We ran r²SCAN on triclinic ZnAl2SnN4 in P1, no. 1 and found that its energy measured from that of the Pm ordering with an unlike-pair fraction of 46% is -5.214 meV/atom.